Computed values

rhombohedral Ge₅O(AsO₄)₆ (space group R-3c) was studied in r2SCAN+rVV10, where its volume per atom equals 13.7 Å³ per atom.